Calculated properties

## RbCdGeAs2 [P-1, triclinic]
r²SCAN+rVV10 results
volumetric mass density: 5.12 g/cm^3
decomposition energy ΔEd (compound minus competing phases): -31 meV/atom
cohesive energy: 2.87 eV/atom

## NaLaS2 [R-3m, rhombohedral]
GW (G0W0 from r²SCAN) results
computed VBM–CBM gap: 3.74 eV

## CuCrSnSe4 [Imma, orthorhombic]
r²SCAN+rVV10 results
volume per atom: 21.8 Å^3/atom

## TaWTe [P4/nmm, tetragonal]
DFT-PBE results
volume per atom: 21.5 Å^3/atom

## BaFeF4 [Cmc21, orthorhombic]
DFT-r2SCAN results
magnetic moment per atom: 0.00 μ_B/atom

## CuF3 [P6322, hexagonal]
DFT-PBE results
computed minimum vertical gap between the valence and conduction bands: 0.77 eV

## RbK2CrF6 [Fm-3m, cubic]
r²SCAN+U results
maximum magnetic moment on an individual atom: 2.40 μB
saturation magnetization: 0.19 T
energy gain of the FM state over the most stable alternative spin configuration: 0.0 meV per magnetic atom

## NaV2F6 [P4/nbm, tetragonal]
DFT-r2SCAN results
volumetric mass density: 3.33 g/cm^3
decomposition energy ΔEd (compound minus competing phases): 24 meV/atom
cohesive energy: 4.91 eV/atom